r2SCAN gives Hf2N in P42/mnm an average DOS within approximately ±0.2 eV of the Fermi level of 0.390 states/eV per atom. SevenNet-l3i5 (machine-learned potential) gives AuMn in Pm-3m (on the lattice of VMn) (remark: without LO-TO splitting) a highest Γ-point phonon frequency of 326 cm⁻¹. BLYP gives AsGa₂AlP₄ in No. 115 (constrained to the InGa₂AlP₄ lattice) a total density of states (TDOS) at EF of 0.036 states/eV per atom. PBE predicts that Na₃AuO in No. 221 (remark: doubtful; without LO-TO splitting) has a highest Γ-point phonon frequency of 450 cm⁻¹.